Calculated properties

Bi2STeI2 (space group Pm)
functional: TASK
hole mass (harmonic mean over directions): 1.588 m_e

YNbN2 (space group Pnma), (010) surface, 4.9 Å film
functional: DFT-r2SCAN
surface energy: 2.15 J/m2